First-principles data

Crystal, System, Method, Remark, Share of the assigned vibration in the band [%]
hydroxylated (101) face of α-cristobalite SiO2 with 4.9 OH nm⁻² present as single silanols, "band of the bend of OH bonded to Si (the higher in wavenumber of 2 such; one mode per cell) at the reacting site after the step O-H* + HfCp2Cl2 → O-Hf(C5H5)2Cl* + HCl, computational cell 1.6 nm² in area", r²SCAN+rVV10, the product may have lower forms, 76